formula  symmetry  case  theory  result
Na2FeO4  Cmcm  -1.6% biaxial strain in the (001) plane  DFT (PBE)  maximum first-shell Fe–neighbour separation r_max 1.665 Å; out-of-plane strain ε⊥ for the (001) orientation 1.159 %
Fe3Co5  Pmm2  -  DFT (PBE)  maximum first-shell Fe–neighbour separation r_max 2.468 Å
Fe2InP  P21  -0.8% biaxial strain in the (100) plane  DFT (PBEsol)  maximum first-shell Fe–neighbour separation r_max 2.281 Å; out-of-plane strain ε⊥ for the (100) orientation 0.847 %
MnFe7  P2/m  +3% biaxial strain in the (001) plane  DFT (PBE)  maximum first-shell Fe–neighbour separation r_max 2.525 Å; out-of-plane strain ε⊥ for the (001) orientation -2.212 %